DFT results

1. gas-phase reaction Ru(EtCp)(dmpd) + C6H5OH → Ru(OC6H5)(EtCp) + Hdmpd, second reactant: a molecular model of a phenolic hydroxyl; surface modeled: an oxidised carbon mask, or a resist; Hdmpd: 2,4-dimethyl-1,3-pentadiene, dmpd: 2,4-dimethylpentadienyl: ωB97X-D3(BJ) activation entropy at 298 K and 1 bar relative to the separated reactants on the singlet surface -193.1 J/(mol K), zero-point energy correction to the activation enthalpy from separated reactants (singlet pathway) -11.0 kJ/mol